First-principles data

a-In-Ga-O (cation ratio In:Ga = 1:1), O atom (bonded to 2 In and 2 Ga; 3.94 Å from the defect) at interstitial H (charge +1; as a hydroxyl; nearest metals Ga at 2.5 Å, In at 2.6 Å, Ga at 2.6 Å, Ga at 2.7 Å and In at 2.8 Å) / r2SCAN (remark: not checked against measurements; a learned potential made the glass; includes a lasting rearrangement of the glass; without the cell's charged background, about 0.2 eV higher per unit of positive charge; with the core hole its sign may differ) / ΔEB(O 1s, initial state) with respect to the pristine-film O average: 0.13 eV / change in the atom's initial-state O 1s binding energy on introducing the defect: 0.10 eV
a-In-Ga-O (cation ratio In:Ga = 1:5), O atom (bonded to 1 In and 2 Ga; 3.99 Å from the defect) at an O vacancy (charge +2; the missing O was bonded to 3 Ga; nearest metals Ga at 1.8 Å, Ga at 1.9 Å, Ga at 3.3 Å, Ga at 3.5 Å and Ga at 3.6 Å) / r2SCAN (remark: not checked against measurements; a learned potential made the glass; includes a lasting rearrangement of the glass; without the cell's charged background, about 0.2 eV higher per unit of positive charge; with the core hole its sign may differ) / ΔEB(O 1s, initial state) with respect to the pristine-film O average: 0.19 eV / change in the atom's initial-state O 1s binding energy on introducing the defect: -0.01 eV
a-In-Ga-O (cation ratio In:Ga = 3:1), O atom (bonded to 3 In and 1 Ga; 3.33 Å from the defect) at interstitial H (charge -1; as a hydroxyl; nearest metals In at 2.6 Å, In at 2.6 Å, In at 2.7 Å, In at 2.7 Å and In at 3.1 Å) / r2SCAN (remark: not checked against measurements; a learned potential made the glass; metals trap two of the electrons, and in HSE06 such forms are almost never as stable as charge +1; includes a lasting rearrangement of the glass; without the cell's charged background, about 0.2 eV higher per unit of positive charge; with the core hole its sign may differ) / ΔEB(O 1s, initial state) with respect to the pristine-film O average: 0.68 eV / change in the atom's initial-state O 1s binding energy on introducing the defect: 0.29 eV
a-Ga-Zn-O (cation ratio Ga:Zn = 1:2), O atom (neighbours Ga at 1.82 Å (which has 4 O), Zn at 1.93 Å (4 O), Zn at 1.95 Å (4 O); 3.23 Å from the defect) at an O vacancy holding one H (charge -1; as H on metal; the missing O was bonded to 1 Ga and 2 Zn; nearest metals Zn at 1.4 Å, Ga at 1.6 Å, Zn at 2.3 Å, Zn at 3.2 Å and Zn at 3.3 Å) / r2SCAN (remark: not checked against measurements; a learned potential made the glass; metals trap two of the electrons, and in HSE06 such forms are almost never as stable as charge +1; without the cell's charged background, about 0.2 eV higher per unit of positive charge; with the core hole its sign may differ) / ΔEB(O 1s, initial state) with respect to the pristine-film O average: -0.21 eV / change in the atom's initial-state O 1s binding energy on introducing the defect: 0.27 eV